Within r2SCAN+SOC, a Pd4Ti3(101) slab in I4/mmm (9.6 Å thick) is found to have a density of electronic states g(E) within roughly 0.2 eV on either side of the Fermi level of 0.710 states/eV per atom.
a PbCuY(10-10) slab in P6_3mc (15.8 Å thick) was studied in DFT (LDA), where its density of electronic states g(E) within roughly 0.2 eV on either side of the Fermi level equals 0.384 states/eV per atom.
Within DFT (r2SCAN), a (001)-oriented film of Bi2Pd5Sr (≈12-Å-thick layer, indices in the ordered crystal's lattice basis) is found to have a density of electronic states g(E) within roughly 0.2 eV on either side of the Fermi level of 0.576 states/eV per atom.
Within WC, a PbO2(100) slab in Pnma (12.2 Å thick) is found to have a density of electronic states g(E) within roughly 0.2 eV on either side of the Fermi level of 0.234 states/eV per atom.
Within DFT (LDA), the (11-20) surface of Ag6Al in R-3 (3.8 Å film) (remark: doubtful) is found to have a density of electronic states g(E) within roughly 0.2 eV on either side of the Fermi level of 0.312 states/eV per atom.
Within WC, the (001) surface of Ti5In6 in Immm (19.8 Å film) is found to have a density of electronic states g(E) within roughly 0.2 eV on either side of the Fermi level of 1.036 states/eV per atom.
a Zn4Au3Mg(010) slab in C2/m (7.3 Å thick) was studied in DFT (r2SCAN) (remark: doubtful), where its density of electronic states g(E) within roughly 0.2 eV on either side of the Fermi level equals 0.307 states/eV per atom.
Within DFT (PBEsol), a CoRhNb2(110) slab in P4/mmm (4.0 Å thick) is found to have a density of electronic states g(E) within roughly 0.2 eV on either side of the Fermi level of 1.514 states/eV per atom.
IrMoZrHf in F-43m was studied in DFT (LDA), where its density of electronic states g(E) within roughly 0.2 eV on either side of the Fermi level equals 0.856 states/eV per atom and its avg. Fermi velocity vF equals 3.834 10⁵ m/s.
a Ti6BP2(10-10) slab in P-62m (5.6 Å thick) was studied in BLYP, where its density of electronic states g(E) within roughly 0.2 eV on either side of the Fermi level equals 1.403 states/eV per atom.
a ZrZn2Ge2(001) slab in Cmcm (5.7 Å thick) was studied in r2SCAN+SOC (remark: doubtful), where its density of electronic states g(E) within roughly 0.2 eV on either side of the Fermi level equals 0.510 states/eV per atom.
a Pt4MoW(110) slab in P4/mmm (7.8 Å thick) was studied in hybrid DFT (HSE06), where its density of electronic states g(E) within roughly 0.2 eV on either side of the Fermi level equals 0.604 states/eV per atom.
Within DFT (r2SCAN), a NiIr2Ru3(11-20) slab in P3m1 (8.1 Å thick) is found to have a density of electronic states g(E) within roughly 0.2 eV on either side of the Fermi level of 1.369 states/eV per atom.
Within BEEF-vdW, a Sn3PdLa3Ge2(10-10) slab in P-62m (6.6 Å thick) is found to have a density of electronic states g(E) within roughly 0.2 eV on either side of the Fermi level of 0.632 states/eV per atom.
Within r2SCAN+rVV10, ZrNi2Sn in P63/mmc is found to have a density of electronic states g(E) within roughly 0.2 eV on either side of the Fermi level of 0.652 states/eV per atom.
Within DFT (r2SCAN), a NbTi4CN4(110) slab in I4/mmm (8.5 Å thick) is found to have a density of electronic states g(E) within roughly 0.2 eV on either side of the Fermi level of 0.428 states/eV per atom.